DFT results

TaNbN (space group P3m1), neutral Nb-on-Ta antisite (NbTa), 27-atom cell | PBEsol | DOS near EF (about ±0.4 eV) 0.430 states/eV per atom